Simulation summary

At the r²SCAN+rVV10 level, a top La atom (originally bonded to 6 O) carrying 3 Cl and 1 CO (the surface has 3 H on its O atoms) on clean (0001) face of hexagonal-phase La<sub>2</sub>O<sub>3</sub> (A = 1.20 nm² per surface cell) (remark: a state may be metastable) shows a La Bader charge of 2.13 e, a combined Bader charge of the ligands of -2.33 e, an outward displacement Δz of the lanthanum atom of 0.42 angstrom, a shortest La-surface bond distance, d<sub>min</sub> of 2.33 angstrom and a N<sub>b</sub>(La–surface), remaining of 4.